## B atom inserted into amorphous Ni60Nb40, relaxed from the largest voids, site-averaged
PBEsol on r2SCAN geometries results
remark: the same calculation in r2SCAN missed its lab check; a learned potential made the glass; single hops understate the barrier to diffusion
energy barrier of the most facile single hop: 1.01 eV

## Ge atom inserted into amorphous Ru70Ta30, relaxed from the largest voids, site-averaged
r2SCAN meta-GGA results
remark: this method missed its lab check; a learned potential made the glass; other atoms move most in some hops; single hops understate the barrier to diffusion
energy barrier of the most facile single hop: 1.32 eV